Calculated properties

| Crystal | Method | C-H distance in the transition state (breaking bond) [Å] | Magnitude of the transition state's imaginary frequency (rigid slab) [cm-1] | Net Bader charge on the adsorbate in the transition state [e] | Zero-point correction to the forward barrier [eV] |
|---|---|---|---|---|---|
| the reaction CH3N* → CH2N* + H* on Ru/Si-terminated CsCl-type RuSi(110) | rev-vdW-DF2 | 1.66 | 714 | -0.97 | -0.14 |